Simulation summary

[DFT (LDA)] monoclinic Pt2S4Se4SnW (C2/m) (remark: doubtful: it includes the strain energy of another functional's geometry): energy of mixing from SnPtS2Se2 and WPtS2Se2 in the P-3m1 structure = -20.21 meV/atom